First-principles data

Task: estimate the PBE0 result for Rb2PdCl3I (Amm2).
Answer: calculated energy of the lowest unoccupied state relative to the highest occupied state 3.032 eV

Q: What does DD-RSH-CAM give for the P_{S} defect (site 3 of 4) in RbSbS2 (P-1) (1-in-16 replacement)?
A: The calculated energy of the lowest unoccupied state relative to the highest occupied state is 1.670 eV, the net spin magnetic moment per cell is 1 Bohr magnetons and the largest local spin magnetic moment μ_spin is 0.463 Bohr magnetons.

Q: What does PBEsol0 give for Ag substituting for Cu (site 2 of 2) in Cu3V2O8 (P21/c) (1 in 6) (remark: not the ground state)?
A: The calculated energy of the lowest unoccupied state relative to the highest occupied state is 2.691 eV, the net spin magnetic moment per cell is 4 Bohr magnetons and the largest local spin magnetic moment μ_spin is 0.734 Bohr magnetons.

Task: estimate the DD-r2SCANH result for a neutral S-on-P antisite in RbPS3 (Immm) (40-atom cell).
Answer: calculated energy of the lowest unoccupied state relative to the highest occupied state 2.503 eV, net spin magnetic moment per cell 1 Bohr magnetons and largest local spin magnetic moment μ_spin 0.251 Bohr magnetons

Q: What does HSE06 give for a neutral N vacancy (site 6 of 8) in InAl3N4 (Pm) (32-atom cell)?
A: The calculated energy of the lowest unoccupied state relative to the highest occupied state is 0.000 eV.

Q: What does rVV10 give for the Bi_{Se} defect in TeSeF (P-1) (1-in-12 replacement)?
A: The calculated energy of the lowest unoccupied state relative to the highest occupied state is 0.000 eV.

Task: estimate the r2SCAN+SOC result for the Bi_{Ca} defect in BaCaGe (Pnma) (1-in-8 replacement).
Answer: calculated energy of the lowest unoccupied state relative to the highest occupied state 0.000 eV

Task: estimate the PBEsol0 result for Si substituting for O (site 3 of 3) in Ba5Ta4O15 (P-3m1) (1 in 15).
Answer: calculated energy of the lowest unoccupied state relative to the highest occupied state 0.000 eV